Relaxed structures from a DFT study of GaMe3 adsorbed on bare IrO2(110)

They can include metastable forms and reference structures, such as a clean host or a free molecule. Learned potentials proposed many of the starting structures, and made any amorphous part.

A slab (C3GaH9Ir36O72), relaxed in r2SCAN+rVV10 with the first 36 atoms held:
121
Lattice="11.395 0 0 -4.3741 10.5221 0 0 0 30" pbc="T T F"
O 0 0 5
O 8.767 1.754 5
O 6.139 3.507 5
O 3.51 5.261 5
O 0.882 7.015 5
O -1.746 8.768 5
O 2.398 0.747 6.21
Ir 4.383 0.877 6.21
Ir 10.081 0.877 6.21
O 6.369 1.006 6.21
O -0.23 2.501 6.21
Ir 1.755 2.631 6.21
Ir 7.453 2.631 6.21
O 3.741 2.76 6.21
O 8.537 4.255 6.21
Ir -0.873 4.384 6.21
Ir 4.824 4.384 6.21
O 1.113 4.513 6.21
O 5.908 6.008 6.21
Ir 2.196 6.138 6.21
Ir 7.894 6.138 6.21
O -1.516 6.267 6.21
O 3.28 7.762 6.21
Ir -0.432 7.891 6.21
Ir 5.266 7.891 6.21
O 7.251 8.021 6.21
O 0.652 9.516 6.21
Ir -3.06 9.645 6.21
Ir 2.638 9.645 6.21
O 4.623 9.774 6.21
O 0 0 7.419
O 8.767 1.754 7.419
O 6.139 3.507 7.419
O 3.51 5.261 7.419
O 0.882 7.015 7.419
O -1.746 8.768 7.419
O 4.252 0.677 8.124
O 1.656 2.481 8.127
O -1.018 4.166 8.113
O 7.793 5.988 8.127
O 5.131 7.693 8.124
O 2.505 9.446 8.126
O 6.743 1.565 9.288
Ir 3.03 1.693 9.339
O 4.115 3.319 9.287
Ir 0.385 3.456 9.336
O 1.475 5.073 9.281
Ir 9.182 5.189 9.336
O -1.138 6.817 9.281
Ir 6.539 6.955 9.339
O 7.624 8.581 9.286
Ir 3.911 8.71 9.343
O 4.995 10.335 9.288
Ir 1.285 10.462 9.343
O 1.946 0.068 9.438
Ir 8.726 1.692 9.378
O -0.684 1.821 9.425
Ir 6.1 3.445 9.366
O 8.083 3.575 9.425
Ir 3.466 5.198 9.368
O 5.454 5.33 9.438
Ir 0.842 6.954 9.368
O 2.827 7.083 9.442
Ir -1.787 8.704 9.368
O 0.199 8.836 9.442
Ir 6.979 10.462 9.366
O -0.906 4.335 10.539
O 4.436 0.958 10.556
O 1.799 2.712 10.553
O 7.953 6.21 10.553
O 5.321 7.971 10.556
O 2.698 9.736 10.562
O 6.047 3.376 11.319
O 3.41 5.124 11.318
O 0.787 6.872 11.321
O -1.834 8.623 11.318
O 6.935 10.387 11.319
O 8.679 1.622 11.352
O 2.299 0.608 12.522
Ir 4.281 0.73 12.458
Ir 1.65 2.489 12.46
Ir 4.716 4.244 12.545
O 5.817 5.864 12.521
Ir 7.803 5.986 12.458
O 3.185 7.621 12.52
Ir 5.169 7.742 12.457
O 0.557 9.374 12.52
Ir -3.148 9.49 12.544
Ir 2.54 9.5 12.468
Ir 10.015 0.716 12.558
O 6.265 0.866 12.616
O -0.319 2.353 12.567
Ir 7.328 2.507 12.558
O 3.634 2.618 12.592
O 8.434 4.116 12.565
Ir -0.97 4.239 12.625
O 1.014 4.372 12.608
Ir 2.097 5.992 12.553
O -1.609 6.122 12.606
Ir -0.528 7.743 12.552
O 7.161 7.867 12.59
O 4.533 9.626 12.615
O 6.021 3.382 13.716
O 3.433 5.147 13.714
O 0.813 6.91 13.72
O -1.822 8.652 13.714
O 6.947 10.359 13.716
O 8.664 1.6 13.81
C -0.96 4.256 14.675
H -0.421 5.14 15.024
H -0.449 3.367 15.061
H 9.408 4.311 15.06
Ga 8.812 1.855 15.648
H -0.24 0.847 15.743
H 7.05 3.682 15.918
H 6.387 2.107 16.281
C 7.269 2.738 16.414
C 10.339 0.979 16.45
H 5.667 10.508 16.798
H 10.67 1.553 17.317
H 7.43 2.901 17.48

A slab (C3GaH9Ir36O72), relaxed in r2SCAN+rVV10 with the first 36 atoms held:
121
Lattice="11.395 0 0 -4.3741 10.5221 0 0 0 30" pbc="T T F"
O 0 0 5
O 8.767 1.754 5
O 6.139 3.507 5
O 3.51 5.261 5
O 0.882 7.015 5
O -1.746 8.768 5
O 2.398 0.747 6.21
Ir 4.383 0.877 6.21
Ir 10.081 0.877 6.21
O 6.369 1.006 6.21
O -0.23 2.501 6.21
Ir 1.755 2.631 6.21
Ir 7.453 2.631 6.21
O 3.741 2.76 6.21
O 8.537 4.255 6.21
Ir -0.873 4.384 6.21
Ir 4.824 4.384 6.21
O 1.113 4.513 6.21
O 5.908 6.008 6.21
Ir 2.196 6.138 6.21
Ir 7.894 6.138 6.21
O -1.516 6.267 6.21
O 3.28 7.762 6.21
Ir -0.432 7.891 6.21
Ir 5.266 7.891 6.21
O 7.251 8.021 6.21
O 0.652 9.516 6.21
Ir -3.06 9.645 6.21
Ir 2.638 9.645 6.21
O 4.623 9.774 6.21
O 0 0 7.419
O 8.767 1.754 7.419
O 6.139 3.507 7.419
O 3.51 5.261 7.419
O 0.882 7.015 7.419
O -1.746 8.768 7.419
O 4.499 1.048 8.127
O 1.87 2.807 8.125
O -0.74 4.589 8.124
O 8.033 6.338 8.124
O 5.385 8.065 8.125
O 2.751 9.818 8.127
Ir 5.737 0.059 9.346
O 2.027 0.188 9.288
Ir 3.108 1.811 9.339
O -0.606 1.941 9.282
Ir 0.475 3.568 9.339
O 8.162 3.694 9.282
Ir -2.148 5.319 9.344
O 5.535 5.446 9.282
Ir 6.623 7.069 9.339
O 2.906 7.205 9.288
Ir 3.99 8.826 9.339
O 0.282 8.961 9.294
Ir 0.041 0.06 9.369
O 6.822 1.684 9.414
Ir 8.807 1.812 9.365
O 4.19 3.439 9.424
Ir 6.178 3.566 9.365
O 1.563 5.192 9.442
Ir 3.55 5.322 9.369
O -1.063 6.945 9.448
Ir 0.923 7.076 9.372
O 7.705 8.697 9.442
Ir -1.705 8.829 9.372
O 5.078 10.45 9.424
O 1.692 2.547 10.55
O 5.213 7.801 10.55
O 4.381 0.887 10.56
O -0.936 4.291 10.562
O 7.832 6.044 10.562
O 2.648 9.647 10.56
O 0.089 0.131 11.323
O 8.862 1.889 11.318
O 6.228 3.648 11.318
O 3.599 5.393 11.323
O 0.971 7.142 11.325
O -1.662 8.899 11.325
O 6.463 1.147 12.431
Ir 4.464 1.021 12.503
Ir 1.836 2.776 12.452
Ir 7.543 2.765 12.54
O 3.81 2.911 12.495
Ir -0.784 4.526 12.472
O 1.196 4.652 12.538
Ir 7.991 6.274 12.472
O -1.424 6.404 12.545
Ir -0.34 8.029 12.548
Ir 5.369 8.022 12.452
O 7.348 8.151 12.538
O 0.742 9.65 12.542
Ir 2.74 9.775 12.503
O 4.736 9.896 12.494
O 2.471 0.893 12.578
Ir 10.172 1.009 12.552
O -0.146 2.637 12.609
O 8.624 4.386 12.613
Ir 4.912 4.518 12.552
O 6.002 6.138 12.609
Ir 2.292 6.274 12.554
O 3.387 7.885 12.577
Ir -2.971 9.786 12.554
O 0.074 0.113 13.724
O 8.814 1.838 13.723
O 6.199 3.583 13.723
O 3.587 5.372 13.723
O 0.976 7.16 13.728
O -1.647 8.911 13.729
H 7.386 0.059 14.24
H 5.099 1.587 14.242
H 3.977 0.031 14.592
H 2.011 8.945 14.593
C 4.439 0.972 14.922
C 2.703 9.734 14.92
H 3.685 1.643 15.328
H 3.614 9.298 15.322
Ga 5.911 0.322 16.08
C 6.14 0.612 17.98
H 7.037 1.213 18.139
H 5.286 1.128 18.416
H 1.91 10.179 18.488

A slab (C3GaH9Ir36O72), relaxed in r2SCAN+rVV10 with the first 36 atoms held:
121
Lattice="11.395 0 0 -4.3741 10.5221 0 0 0 30" pbc="T T F"
O 0 0 5
O 8.767 1.754 5
O 6.139 3.507 5
O 3.51 5.261 5
O 0.882 7.015 5
O -1.746 8.768 5
O 2.398 0.747 6.21
Ir 4.383 0.877 6.21
Ir 10.081 0.877 6.21
O 6.369 1.006 6.21
O -0.23 2.501 6.21
Ir 1.755 2.631 6.21
Ir 7.453 2.631 6.21
O 3.741 2.76 6.21
O 8.537 4.255 6.21
Ir -0.873 4.384 6.21
Ir 4.824 4.384 6.21
O 1.113 4.513 6.21
O 5.908 6.008 6.21
Ir 2.196 6.138 6.21
Ir 7.894 6.138 6.21
O -1.516 6.267 6.21
O 3.28 7.762 6.21
Ir -0.432 7.891 6.21
Ir 5.266 7.891 6.21
O 7.251 8.021 6.21
O 0.652 9.516 6.21
Ir -3.06 9.645 6.21
Ir 2.638 9.645 6.21
O 4.623 9.774 6.21
O 0 0 7.419
O 8.767 1.754 7.419
O 6.139 3.507 7.419
O 3.51 5.261 7.419
O 0.882 7.015 7.419
O -1.746 8.768 7.419
O 4.25 0.674 8.122
O 1.643 2.482 8.128
O -0.958 4.259 8.129
O 7.805 5.998 8.122
O 5.171 7.74 8.129
O 2.504 9.439 8.124
O 6.744 1.567 9.277
Ir 3.03 1.697 9.331
O 4.116 3.321 9.284
O 1.478 5.075 9.303
Ir 9.167 5.205 9.35
O -1.147 6.822 9.299
Ir 6.561 6.944 9.345
O 7.629 8.575 9.29
Ir 3.914 8.707 9.338
O 4.995 10.335 9.283
Ir 1.287 10.464 9.338
O 1.944 0.071 9.432
Ir 8.727 1.694 9.364
O -0.684 1.824 9.418
Ir 6.1 3.447 9.364
Ir 0.383 3.461 9.352
O 8.086 3.579 9.406
Ir 3.468 5.201 9.365
O 5.458 5.33 9.415
Ir 0.84 6.953 9.379
O 2.827 7.084 9.442
Ir -1.784 8.708 9.365
O 0.202 8.838 9.448
Ir 6.979 10.459 9.364
O 4.444 0.976 10.546
O 1.797 2.705 10.544
O -0.914 4.367 10.588
O 7.889 6.094 10.557
O 5.321 7.952 10.553
O 2.702 9.73 10.554
O 8.671 1.617 11.318
O 6.057 3.369 11.32
O 3.421 5.113 11.315
O 0.777 6.865 11.34
O -1.852 8.634 11.311
O 6.913 10.359 11.311
Ir 4.288 0.722 12.449
Ir 1.655 2.447 12.435
O 2.3 0.58 12.511
Ir 9.969 0.704 12.536
O -0.322 2.307 12.451
Ir 4.721 4.214 12.545
O 5.777 5.844 12.486
Ir 2.107 5.941 12.546
O 3.166 7.598 12.549
Ir 5.147 7.719 12.454
Ir -0.534 7.807 12.527
O 0.569 9.392 12.521
Ir -3.183 9.48 12.546
Ir 2.539 9.486 12.46
O 6.277 0.86 12.558
Ir 7.357 2.482 12.557
O 3.634 2.598 12.585
O 8.428 4.101 12.62
Ir -0.961 4.187 12.647
O 1.026 4.322 12.594
O 7.131 7.852 12.609
O 4.522 9.602 12.591
Ir 7.745 5.969 12.657
O -1.629 6.138 12.877
O 8.656 1.571 13.714
O 6.021 3.335 13.717
O 3.421 5.103 13.718
O -1.829 8.675 13.722
O 6.934 10.396 13.711
O 0.758 6.826 13.817
Ga -0.699 6.013 14.643
H -0.761 2.648 14.662
C -0.846 3.735 14.741
C 7.482 5.98 14.691
H 6.408 6.029 14.898
H 7.962 6.863 15.117
H 7.855 5.066 15.156
H 0.064 4.018 15.303
H 9.666 3.901 15.361
C -1.094 6.591 16.436
H -1.428 7.626 16.381
H -1.859 5.976 16.901
H -0.169 6.537 17.011

A slab (C3GaH9Ir36O72), relaxed in r2SCAN+rVV10 with the first 36 atoms held:
121
Lattice="11.395 0 0 -4.3741 10.5221 0 0 0 30" pbc="T T F"
O 0 0 5
O 8.767 1.754 5
O 6.139 3.507 5
O 3.51 5.261 5
O 0.882 7.015 5
O -1.746 8.768 5
O 2.398 0.747 6.21
Ir 4.383 0.877 6.21
Ir 10.081 0.877 6.21
O 6.369 1.006 6.21
O -0.23 2.501 6.21
Ir 1.755 2.631 6.21
Ir 7.453 2.631 6.21
O 3.741 2.76 6.21
O 8.537 4.255 6.21
Ir -0.873 4.384 6.21
Ir 4.824 4.384 6.21
O 1.113 4.513 6.21
O 5.908 6.008 6.21
Ir 2.196 6.138 6.21
Ir 7.894 6.138 6.21
O -1.516 6.267 6.21
O 3.28 7.762 6.21
Ir -0.432 7.891 6.21
Ir 5.266 7.891 6.21
O 7.251 8.021 6.21
O 0.652 9.516 6.21
Ir -3.06 9.645 6.21
Ir 2.638 9.645 6.21
O 4.623 9.774 6.21
O 0 0 7.419
O 8.767 1.754 7.419
O 6.139 3.507 7.419
O 3.51 5.261 7.419
O 0.882 7.015 7.419
O -1.746 8.768 7.419
O 4.524 1.078 8.12
O 1.856 2.801 8.126
O -0.735 4.602 8.126
O 8.005 6.295 8.132
O 5.404 8.091 8.125
O 2.781 9.852 8.124
Ir 5.744 0.062 9.338
O 2.03 0.193 9.276
Ir 3.113 1.819 9.327
O -0.603 1.96 9.285
Ir 0.469 3.588 9.349
O 8.177 3.701 9.285
O 5.54 5.455 9.274
Ir 6.628 7.077 9.346
O 2.911 7.212 9.271
Ir 3.998 8.835 9.341
O 0.284 8.961 9.271
Ir 0.045 0.072 9.366
O 6.829 1.688 9.449
Ir 8.815 1.821 9.374
O 4.197 3.445 9.43
Ir 6.186 3.573 9.357
O 1.57 5.201 9.432
Ir -2.134 5.321 9.358
Ir 3.555 5.332 9.356
O -1.059 6.952 9.442
Ir 0.928 7.083 9.372
O 7.709 8.705 9.447
Ir -1.698 8.833 9.364
O 5.082 10.46 9.451
O 4.327 0.798 10.544
O 1.702 2.548 10.539
O -0.85 4.437 10.591
O 7.839 6.041 10.576
O 5.22 7.818 10.558
O 2.584 9.558 10.558
O 0.111 0.162 11.319
O 8.882 1.915 11.335
O 6.232 3.658 11.296
O 3.642 5.436 11.302
O 0.996 7.183 11.338
O -1.64 8.927 11.318
Ir 4.516 1.054 12.446
Ir 1.914 2.817 12.426
O 6.475 1.158 12.549
Ir 7.514 2.783 12.509
O 3.883 2.942 12.507
Ir 4.965 4.582 12.532
O 1.295 4.689 12.465
Ir 2.374 6.31 12.525
Ir 8.031 6.359 12.48
Ir -0.34 8.095 12.546
Ir 5.403 8.098 12.459
O 7.378 8.225 12.531
Ir -2.927 9.848 12.549
Ir 2.771 9.827 12.471
O 2.533 0.94 12.589
Ir 10.25 1.064 12.551
O -0.056 2.675 12.593
Ir -0.689 4.563 12.64
O 6.046 6.211 12.603
O -1.395 6.459 12.608
O 3.427 7.947 12.606
O 0.77 9.695 12.588
O 4.751 9.972 12.571
O 8.639 4.439 12.72
O 0.133 0.175 13.726
O 6.229 3.663 13.706
O 3.647 5.424 13.711
O -1.634 8.963 13.728
O 8.921 2.007 13.836
O 1.004 7.177 13.797
Ga 9.101 3.705 14.545
C -0.211 4.635 14.737
H 0.87 4.77 14.655
H 2.018 8.673 14.841
C 1.407 7.775 15.017
H -0.61 5.488 15.29
H -0.284 3.732 15.377
H 2.002 7.052 15.579
H 0.514 8.062 15.575
H 8.191 5.516 16.014
C 8.244 4.431 16.108
H 7.235 4.027 16.157
H 8.805 4.18 17.007

A slab (C3GaH9Ir36O72), relaxed in rev-vdW-DF2 with the first 36 atoms held:
121
Lattice="11.4679 0 0 -4.4021 10.5894 0 0 0 30.192" pbc="T T F"
O 0 0 5.032
O 8.823 1.765 5.032
O 6.178 3.529 5.032
O 3.533 5.295 5.032
O 0.888 7.06 5.032
O -1.757 8.824 5.032
O 2.413 0.752 6.25
Ir 4.411 0.883 6.25
Ir 10.146 0.883 6.25
O 6.41 1.012 6.25
O -0.232 2.517 6.25
Ir 1.766 2.648 6.25
Ir 7.501 2.648 6.25
O 3.765 2.778 6.25
O 8.592 4.282 6.25
Ir -0.879 4.412 6.25
Ir 4.855 4.412 6.25
O 1.12 4.542 6.25
O 5.946 6.046 6.25
Ir 2.21 6.177 6.25
Ir 7.944 6.177 6.25
O -1.526 6.307 6.25
O 3.301 7.812 6.25
Ir -0.435 7.941 6.25
Ir 5.3 7.941 6.25
O 7.297 8.072 6.25
O 0.656 9.577 6.25
Ir -3.08 9.707 6.25
Ir 2.655 9.707 6.25
O 4.653 9.837 6.25
O 0 0 7.467
O 8.823 1.765 7.467
O 6.178 3.529 7.467
O 3.533 5.295 7.467
O 0.888 7.06 7.467
O -1.757 8.824 7.467
O 4.572 1.115 8.197
O 1.921 2.879 8.192
O -0.721 4.655 8.189
O 8.108 6.415 8.189
O 5.454 8.174 8.192
O 2.808 9.944 8.197
O 2.055 0.211 9.333
O -0.595 1.975 9.327
O 8.229 3.74 9.327
O 5.585 5.503 9.327
O 2.939 7.274 9.333
O 0.299 9.041 9.34
Ir 0.056 0.082 9.431
Ir 5.788 0.082 9.416
Ir 3.141 1.847 9.408
Ir 8.878 1.846 9.427
Ir 0.494 3.614 9.406
Ir 6.232 3.612 9.427
Ir -2.147 5.376 9.41
Ir 3.587 5.378 9.431
Ir 0.943 7.144 9.434
Ir 6.681 7.138 9.406
Ir -1.701 8.908 9.434
Ir 4.033 8.904 9.408
O 6.882 1.72 9.498
O 4.232 3.485 9.51
O 1.588 5.249 9.527
O -1.055 7.013 9.531
O 7.77 8.776 9.527
O 5.127 10.541 9.511
O 4.411 0.902 10.638
O 1.707 2.577 10.621
O -0.931 4.337 10.633
O 7.895 6.099 10.633
O 5.257 7.859 10.621
O 2.672 9.714 10.638
O 0.115 0.168 11.4
O 8.947 1.941 11.394
O 6.293 3.712 11.394
O 3.644 5.465 11.4
O 0.999 7.222 11.402
O -1.65 8.99 11.402
O 6.53 1.193 12.51
Ir 1.872 2.838 12.548
Ir 5.435 8.113 12.548
Ir 4.518 1.07 12.589
Ir 10.265 1.057 12.638
Ir 7.619 2.826 12.622
O 3.855 2.97 12.594
Ir -0.763 4.597 12.571
Ir 4.971 4.59 12.638
Ir 2.333 6.355 12.642
Ir 8.07 6.355 12.571
Ir -0.316 8.12 12.634
O 0.775 9.756 12.629
Ir -2.962 9.889 12.642
Ir 2.787 9.877 12.589
O 4.795 9.995 12.594
O 2.514 0.946 12.678
O -0.119 2.7 12.715
O 8.709 4.458 12.718
O 1.226 4.721 12.652
O 6.072 6.222 12.715
O -1.409 6.481 12.66
O 3.441 7.979 12.679
O 7.421 8.239 12.652
O 0.102 0.157 13.818
O 8.893 1.885 13.815
O 6.262 3.641 13.815
O 3.639 5.449 13.818
O 1.016 7.257 13.822
O -1.624 9.018 13.822
H 7.468 0.129 14.345
H 5.188 1.651 14.346
H 4.057 0.074 14.697
H 2.045 9.068 14.698
C 4.508 1.034 15.015
C 2.757 9.854 15.016
H 3.744 1.705 15.421
H 3.671 9.407 15.421
Ga 5.995 0.391 16.198
C 6.219 0.739 18.106
H 6.758 1.691 18.216
H 5.244 0.833 18.6
H 2.405 10.535 18.583

A slab (C3GaH9Ir36O72), relaxed in vdW-DF2 with the first 36 atoms held:
121
Lattice="11.7722 0 0 -4.5189 10.8703 0 0 0 30.993" pbc="T T F"
O 0 0 5.166
O 9.057 1.812 5.166
O 6.342 3.623 5.166
O 3.626 5.435 5.166
O 0.911 7.247 5.166
O -1.804 9.058 5.166
O 2.477 0.772 6.416
Ir 4.528 0.906 6.416
Ir 10.415 0.906 6.416
O 6.58 1.039 6.416
O -0.238 2.584 6.416
Ir 1.813 2.718 6.416
Ir 7.7 2.718 6.416
O 3.865 2.851 6.416
O 8.82 4.396 6.416
Ir -0.902 4.529 6.416
Ir 4.984 4.529 6.416
O 1.15 4.662 6.416
O 6.104 6.207 6.416
Ir 2.269 6.341 6.416
Ir 8.155 6.341 6.416
O -1.566 6.474 6.416
O 3.389 8.019 6.416
Ir -0.446 8.152 6.416
Ir 5.44 8.152 6.416
O 7.491 8.287 6.416
O 0.674 9.831 6.416
Ir -3.161 9.964 6.416
Ir 2.725 9.964 6.416
O 4.776 10.098 6.416
O 0 0 7.665
O 9.057 1.812 7.665
O 6.342 3.623 7.665
O 3.626 5.435 7.665
O 0.911 7.247 7.665
O -1.804 9.058 7.665
O 4.669 1.108 8.422
O 1.951 2.919 8.416
O -0.766 4.736 8.413
O 8.294 6.545 8.413
O 5.573 8.357 8.416
O 2.857 10.172 8.422
O 2.096 0.198 9.605
O -0.623 2.009 9.599
O 8.435 3.82 9.599
O 5.721 5.631 9.599
O 3.005 7.447 9.605
O 0.293 9.26 9.612
Ir 0.043 0.064 9.687
Ir 5.927 0.062 9.678
O 7.049 1.743 9.747
Ir 3.211 1.875 9.669
Ir 9.1 1.875 9.684
Ir 0.494 3.688 9.665
Ir 6.384 3.687 9.684
Ir -2.218 5.497 9.668
Ir 3.669 5.499 9.687
Ir 0.954 7.312 9.69
Ir 6.843 7.307 9.665
Ir -1.76 9.123 9.69
Ir 4.125 9.119 9.669
O 4.331 3.555 9.755
O 1.616 5.365 9.766
O -1.098 7.176 9.769
O 7.96 8.987 9.766
O 5.247 10.798 9.755
O 4.51 0.897 10.937
O 1.752 2.645 10.918
O -0.956 4.452 10.927
O 8.104 6.261 10.927
O 5.397 8.069 10.918
O 2.724 9.945 10.937
O 0.089 0.13 11.712
O 9.156 1.951 11.706
O 6.433 3.768 11.706
O 3.713 5.568 11.712
O 0.996 7.37 11.713
O -1.722 9.184 11.713
Ir 4.608 1.051 12.926
O 6.674 1.181 12.882
Ir 1.894 2.864 12.9
Ir -0.812 4.671 12.921
Ir 8.252 6.478 12.921
Ir 5.544 8.284 12.9
Ir 2.828 10.094 12.927
O 2.551 0.921 13.035
Ir 10.507 1.041 12.991
Ir 7.792 2.857 12.977
O 3.932 3.001 12.956
Ir 5.073 4.667 12.991
O 1.23 4.797 13.012
Ir 2.363 6.477 12.994
O -1.478 6.606 13.015
O 3.498 8.145 13.035
Ir -0.356 8.288 12.988
O 7.584 8.412 13.011
O 0.764 9.966 12.998
Ir -3.072 10.103 12.994
O 4.888 10.217 12.956
O -0.15 2.725 13.071
O 8.911 4.533 13.07
O 6.201 6.343 13.071
O 0.076 0.117 14.193
O 9.111 1.906 14.19
O 6.409 3.709 14.19
O 3.706 5.55 14.193
O 1.004 7.389 14.197
O -1.708 9.198 14.197
H 5.215 1.53 14.827
H 3.036 10.84 14.825
H 4.093 0.076 15.276
H 2.125 9.244 15.274
C 4.592 0.996 15.585
C 2.784 10.058 15.582
H 3.876 1.71 15.986
H 3.718 9.67 15.981
Ga 6.135 0.372 16.767
C 6.444 0.799 18.69
H 7.232 1.552 18.745
H 5.539 1.191 19.15
H 2.258 10.777 19.22

A slab (C3GaH9Ir36O72), relaxed in rev-vdW-DF2 with the first 36 atoms held:
121
Lattice="11.4679 0 0 -4.4021 10.5894 0 0 0 30.192" pbc="T T F"
O 0 0 5.032
O 8.823 1.765 5.032
O 6.178 3.529 5.032
O 3.533 5.295 5.032
O 0.888 7.06 5.032
O -1.757 8.824 5.032
O 2.413 0.752 6.25
Ir 4.411 0.883 6.25
Ir 10.146 0.883 6.25
O 6.41 1.012 6.25
O -0.232 2.517 6.25
Ir 1.766 2.648 6.25
Ir 7.501 2.648 6.25
O 3.765 2.778 6.25
O 8.592 4.282 6.25
Ir -0.879 4.412 6.25
Ir 4.855 4.412 6.25
O 1.12 4.542 6.25
O 5.946 6.046 6.25
Ir 2.21 6.177 6.25
Ir 7.944 6.177 6.25
O -1.526 6.307 6.25
O 3.301 7.812 6.25
Ir -0.435 7.941 6.25
Ir 5.3 7.941 6.25
O 7.297 8.072 6.25
O 0.656 9.577 6.25
Ir -3.08 9.707 6.25
Ir 2.655 9.707 6.25
O 4.653 9.837 6.25
O 0 0 7.467
O 8.823 1.765 7.467
O 6.178 3.529 7.467
O 3.533 5.295 7.467
O 0.888 7.06 7.467
O -1.757 8.824 7.467
O 4.249 0.639 8.187
O 1.609 2.438 8.196
O -1.022 4.202 8.201
O 7.804 5.954 8.192
O 5.164 7.722 8.195
O 2.494 9.461 8.188
O 6.772 1.555 9.32
O 4.126 3.319 9.327
O 1.47 5.084 9.345
O -1.17 6.841 9.34
O 7.663 8.605 9.332
O 5.013 10.377 9.325
Ir 3.033 1.684 9.399
Ir 8.767 1.681 9.427
Ir 6.123 3.446 9.427
Ir 0.372 3.458 9.424
Ir 3.473 5.212 9.427
Ir 9.211 5.214 9.421
Ir 0.829 6.974 9.44
Ir 6.586 6.965 9.413
Ir -1.811 8.74 9.426
Ir 3.923 8.739 9.404
Ir 1.279 10.508 9.403
Ir 7.009 10.502 9.426
O 1.941 0.047 9.519
O -0.705 1.809 9.508
O 8.12 3.575 9.495
O 5.475 5.339 9.503
O 2.828 7.106 9.528
O 0.187 8.871 9.531
O 4.463 0.966 10.617
O 1.809 2.715 10.619
O 7.927 6.119 10.637
O 5.346 7.999 10.623
O 2.709 9.78 10.623
O -0.924 4.382 10.671
O 8.7 1.587 11.394
O 6.067 3.351 11.397
O 3.415 5.108 11.393
O 0.757 6.873 11.414
O -1.889 8.652 11.388
O 6.934 10.388 11.388
Ir 4.286 0.683 12.546
Ir 1.639 2.421 12.532
Ir 5.148 7.729 12.546
O 2.29 0.547 12.621
Ir 10.004 0.665 12.621
O -0.346 2.283 12.561
Ir 7.374 2.454 12.641
Ir 4.721 4.199 12.63
O 5.784 5.846 12.588
Ir 2.093 5.941 12.629
Ir -0.565 7.816 12.612
O 0.545 9.412 12.629
Ir -3.231 9.5 12.632
Ir 2.524 9.505 12.555
O 6.285 0.818 12.664
O 3.627 2.567 12.69
O 8.455 4.09 12.705
Ir -0.995 4.175 12.741
O 1.005 4.306 12.701
Ir 7.765 5.969 12.746
O 3.159 7.61 12.652
O 7.142 7.86 12.707
O 4.518 9.619 12.692
O -1.673 6.138 12.956
O 8.678 1.534 13.806
O 6.032 3.317 13.809
O 3.415 5.094 13.811
O -1.87 8.689 13.815
O 6.947 10.417 13.804
O 0.743 6.837 13.901
H -0.938 2.599 14.76
C -0.927 3.696 14.845
Ga -0.712 6.003 14.753
C 7.506 5.986 14.793
H 6.43 6.104 15.001
H 8.038 6.847 15.223
H 7.828 5.041 15.252
H 0.012 3.912 15.401
H 9.666 3.933 15.469
H -1.416 7.635 16.504
C -1.092 6.589 16.566
H -1.868 5.973 17.029
H -0.156 6.521 17.136

A slab (C3GaH9Ir36O72), relaxed in vdW-DF2 with the first 36 atoms held:
121
Lattice="11.7722 0 0 -4.5189 10.8703 0 0 0 30.993" pbc="T T F"
O 0 0 5.166
O 9.057 1.812 5.166
O 6.342 3.623 5.166
O 3.626 5.435 5.166
O 0.911 7.247 5.166
O -1.804 9.058 5.166
O 2.477 0.772 6.416
Ir 4.528 0.906 6.416
Ir 10.415 0.906 6.416
O 6.58 1.039 6.416
O -0.238 2.584 6.416
Ir 1.813 2.718 6.416
Ir 7.7 2.718 6.416
O 3.865 2.851 6.416
O 8.82 4.396 6.416
Ir -0.902 4.529 6.416
Ir 4.984 4.529 6.416
O 1.15 4.662 6.416
O 6.104 6.207 6.416
Ir 2.269 6.341 6.416
Ir 8.155 6.341 6.416
O -1.566 6.474 6.416
O 3.389 8.019 6.416
Ir -0.446 8.152 6.416
Ir 5.44 8.152 6.416
O 7.491 8.287 6.416
O 0.674 9.831 6.416
Ir -3.161 9.964 6.416
Ir 2.725 9.964 6.416
O 4.776 10.098 6.416
O 0 0 7.665
O 9.057 1.812 7.665
O 6.342 3.623 7.665
O 3.626 5.435 7.665
O 0.911 7.247 7.665
O -1.804 9.058 7.665
O 4.387 0.702 8.412
O 1.686 2.546 8.421
O -1.017 4.358 8.416
O 8.041 6.168 8.416
O 5.331 7.969 8.421
O 2.59 9.756 8.412
O 6.965 1.617 9.596
O 4.245 3.428 9.608
O 1.522 5.239 9.602
O -1.186 7.045 9.604
O 7.88 8.852 9.602
O 5.163 10.671 9.608
Ir 9.016 1.748 9.686
Ir 3.125 1.754 9.662
Ir 0.39 3.578 9.678
Ir 6.298 3.561 9.686
O 8.351 3.695 9.735
Ir 3.577 5.372 9.687
Ir 9.474 5.376 9.675
Ir 0.871 7.181 9.678
Ir 6.781 7.168 9.678
Ir -1.85 8.996 9.678
Ir 4.046 8.994 9.661
Ir 1.328 10.812 9.661
Ir 7.215 10.8 9.687
O 2.009 0.072 9.758
O -0.708 1.883 9.753
O 5.636 5.504 9.753
O 2.922 7.318 9.757
O 0.206 9.131 9.764
O 4.578 0.992 10.913
O 1.843 2.787 10.924
O -0.942 4.522 10.933
O 8.164 6.301 10.933
O 5.492 8.208 10.923
O 2.785 10.043 10.913
O 8.963 1.673 11.711
O 6.249 3.483 11.711
O 3.506 5.282 11.72
O 0.827 7.079 11.689
O -1.928 8.918 11.69
O 7.158 10.702 11.721
Ir 4.421 0.755 12.897
O -0.338 2.392 12.947
Ir 1.697 2.535 12.901
O 5.963 6.042 12.941
Ir 5.315 7.977 12.9
Ir -0.503 8.069 12.866
O 0.596 9.716 12.915
Ir 2.626 9.809 12.896
O 2.374 0.605 13.018
Ir 10.302 0.733 12.992
O 6.48 0.892 13.017
Ir 7.599 2.569 12.996
Ir 4.866 4.359 12.991
Ir 2.163 6.146 13.011
O 3.273 7.86 13.015
Ir -3.302 9.793 13.012
O 3.74 2.685 13.06
O 8.715 4.242 13.086
Ir -1.007 4.328 13.139
O 1.033 4.473 13.09
Ir 8.006 6.168 13.138
O 7.358 8.107 13.091
O 4.669 9.921 13.06
O -1.66 6.336 13.448
O 8.945 1.631 14.187
O 6.217 3.453 14.187
O 3.532 5.291 14.205
O 7.155 10.728 14.207
O 0.736 7.206 14.289
O -1.773 8.88 14.292
C -0.901 4.034 15.232
C 7.676 6.154 15.229
Ga -1.045 7.252 15.273
H -0.657 2.987 15.413
H 6.6 6.104 15.396
H -0.103 4.658 15.644
H 9.917 4.25 15.709
H 8.138 5.285 15.693
H 8.051 7.083 15.666
C -1.152 7.056 17.24
H -1.837 6.249 17.483
H -0.151 6.834 17.604
H -1.512 7.999 17.644
